Within DFT-r2SCAN, Cu_i at the Te-terminated core of the 30° Shockley partial in CdTe [F-43m, cubic] (Burgers vector 1/6⟨112⟩, line along ⟨110⟩, glide plane (111), lowest core structure found, one defect per 18.5 Å of line) is found to have a distance from Cu to its nearest atom (at the core, charge +1) of 2.44 Å, a Löwdin charge of Cu (at the core, charge +1) of 0.40 e, a distance of its best site from the core's centre (charge +1) of 1.7 Å and an excess Voronoi volume of its best site in the clean core (charge +1) of -0.2 %.
Cu_Ga at the Ga core of the Lomer edge dislocation in GaAs [F-43m, cubic] (Burgers vector 1/2⟨110⟩, line along ⟨110⟩, glide plane (001), core structure: 5/7 ring, one defect per 16.0 Å of line) was studied in DFT-r2SCAN (remark: the crystal between the cell's cores is strongly sheared), where its distance from Cu to its nearest atom (in the bulk, charge -2) equals 2.35 Å and its Löwdin charge of Cu (in the bulk, charge -2) equals 0.74 e.